First-principles data

Q: What does DFT-r2SCAN give for CaHf2WO8 [Cmmm]?
A: The mean Ca Bader volume is 11.1 Å³, the mean Hf Bader volume is 10.3 Å³, the mean W Bader volume is 8.6 Å³ and the mean O Bader volume is 13.9 Å³.